First-principles data

HISS predicts that a Re-on-Hf substitution in monoclinic hafnium dioxide (net spin 1 μB at charge +2 and 2 μB at charge +1) (remark: the host also self-traps holes; such values missed their lab check) has a vertical PL energy, valence band hole captured by the defect at q = +1 of 1.07 eV and a vertical photoionization energy for hole emission from charge state +2 of 3.20 eV.